With WC, we obtain for InBi (space group P4/nmm) (+1.6% biaxial strain in the (001) plane) (remark: doubtful) a density of states N(E) averaged over approximately E_F ± 0.2 eV of 0.328 states/eV per atom.